Formula	Symmetry	Case	Method	Result
tetragonal HfIr3Sc2	P4/mmm	(101) face, t_film = 11.9 Å	TM	electron work function 3.7 eV
tetragonal ordered Mg0.25Cd0.25Zn0.5O	P-42m	neutral Va_Zn, 32-atom cell, chemical potentials of the pure elements	r2SCAN	formation energy E_f 6.2 eV
Al4CoGe2Y2	-	(001) slab, thickness: approx. 10 Å, indexing: ordered cell, substitution: La for outermost Y	LDA	electron work function 2.6 eV
tetragonal B4CeNi	I4/mmm	neutral Ni_B (3-fold site), supercell of 24 atoms	r2SCAN	electronic density of states near the Fermi level (within about 0.4 eV) 0.849 states/eV per atom
anti-CdI2-type Ti2O	P-3m1	-	GAM	electronic density of states near the Fermi level (within about 0.4 eV) 0.413 states/eV per atom
tetragonal OSZn2	I-42d	(110) face, t_film = 5.2 Å	r2SCAN+rVV10	electron affinity (EA) 3.9 eV
inverse Heusler AlCoFe2	-	(110) face, t_film = 9.9 Å	r2SCAN	net magnetization 1.6 μ_B/atom
rhombohedral Mo2Ti3	R-3m	(0001) face, t_film = 13.7 Å	EAM (force field)	surface formation energy 1.8 J/m^2
monoclinic In5NP4	Cm	neutral In_i, supercell of 30 atoms	HSE06	calculated largest spacing between adjacent energy levels near the Fermi level 0.871 eV; calculated HOMO-LUMO gap 0.000 eV
HfPo	P63/mmc	(10-10) surface, 9.6 Å film	HSE06	electronic density of states near the Fermi level (within about 0.2 eV) 0.524 states/eV per atom
Y6Ga2Al	P-62m	neutral Y vacancy (12-fold site), 27-atom cell	PBEsol	electronic density of states near the Fermi level (within about 0.4 eV) 1.226 states/eV per atom
orthorhombic Al5Cu2Ni3	Cmmm	-	PET-OMat-S (machine-learned potential)	mean atomic volume 12 Å^3/atom
orthorhombic PtU	Cmcm	-	PBEsol	electronic density of states near the Fermi level (within about 0.2 eV) 2.192 states/eV per atom; ⟨vF⟩ 1.323 10⁵ m/s; spin polarization ratio near the Fermi energy 42.40 %
hexagonal ordered TaW0.5Mo0.5S4	P-6m2	-	rev-vdW-DF2	electronic density of states near the Fermi level (within about 0.4 eV) 0.346 states/eV per atom
LaFe2Si	R-3m	(11-20) surface, 6.1 Å film	PET-OMat-S (machine-learned potential)	surface formation energy 1.5 J/m^2
ZnCrPO5	P-1	neutral O vacancy (site 1 of 3), 32-atom cell	r2SCAN	calculated largest spacing between adjacent energy levels near the Fermi level 2.121 eV; calculated HOMO-LUMO gap 2.121 eV